We ran PBEsol on a thin (100)-oriented layer of intermetallic NbPd (thickness: approx. 9 Å, indexing: ordered cell, substitution: Ta for outermost Nb) and found that its average nearest-neighbor distance is 2.666 angstrom, its height difference Δz between the highest and lowest atoms is 6.747 angstrom and its nearest-neighbour distance from a substitution site to the rest of the slab is 2.654 angstrom.

We ran HSE06 on the (100) surface of stannite Ag2CdGeSe4 (d_slab = 5.9 Å) and found that its average nearest-neighbor distance is 2.412 angstrom, its separation of the film's two opposite outermost atomic planes is 5.841 angstrom and its minimum interatomic distance is 2.284 angstrom.

We ran HSE06 on the (11-20) surface of La3Te2S [P-3m1] (d_slab = 8.6 Å) and found that its work function Φ is 2.6 eV.

When the (11-20) surface of rubidium thallium sulfide (RbTlS) [P3m1] (d_slab = 6.4 Å) is calculated with PBEsol, the ionization energy is 3.9 eV.

When BaFe2P2O8 [R-3] is calculated with r2SCAN+rVV10, the heat of formation is -2.4 eV/atom.

We ran rev-vdW-DF2 on a two-dimensional (2D) nanosheet of 3R-Lu2CCl2 (layer number N = 1) and found that its electron affinity (EA) is 5.0 eV.

When the (001) surface of scheelite-type praseodymium(III) arsenate (d_slab = 5.7 Å) is calculated with r²SCAN (remark: doubtful: the cell isn't fully relaxed), the net magnetization is 0.3 Bohr magnetons per atom.

We ran HISS on a Sb-for-Mo substitution (Sb_Mo) (site 2 of 2) in tungsten titanium molybdenum sulfide (WTiMo2S8) [Pmm2] (1 of 4 replaced) and found that its electronic density of states near the Fermi level (within about 0.4 eV) is 0.139 states/eV per atom.

We ran vdW-DF-C09 on N substituting for O (site 1 of 3) in SiO2 [I41/amd] (3.12% N) and found that its total magnetic moment per cell is 1 μB and its largest local magnetic moment (spin contribution) is 0.696 μB.

When a neutral C vacancy (V_C) (site 3 of 4) in ordered Ta0.875Nb0.125C [P2/m] (simulation box of 32 atoms) is calculated with r2SCAN+SOC, the electronic density of states near the Fermi level (within about 0.4 eV) is 0.316 states/eV per atom.

We ran r²SCAN on a B-for-C substitution (B_C) in Hf2TlC MAX phase (1 of 8 replaced) and found that its electronic density of states near the Fermi level (within about 0.4 eV) is 0.283 states/eV per atom.

We ran WC on a Se-for-Br substitution (Se_Br) (4-fold site) in rubidium copper bromide (RbCu2Br3) [Cmcm] (1 of 12 replaced) (remark: doubtful: it includes the strain energy of another functional's geometry) and found that its substitutional energy is 0.9 eV.

We ran HSE06 on a Se-for-B substitution (Se_B) (site 1 of 2) in beta-molybdenum diboride (1 of 16 replaced) and found that its substitutional energy is 3.4 eV.

We ran optPBE-vdW on a neutral Sn-on-Pd antisite in PdAgCu4Sn2 [Pm] (32-atom cell) and found that its electronic density of states near the Fermi level (within about 0.4 eV) is 0.280 states/eV per atom.

We ran BEEF-vdW on D022 tantalum trialuminide and found that its electronic density of states near the Fermi level (within about 0.4 eV) is 0.190 states/eV per atom.

We ran r²SCAN on a Zr-for-Al substitution (Zr_Al) in L10 titanium aluminide (1 of 16 replaced) and found that its electronic density of states near the Fermi level (within about 0.4 eV) is 0.845 states/eV per atom.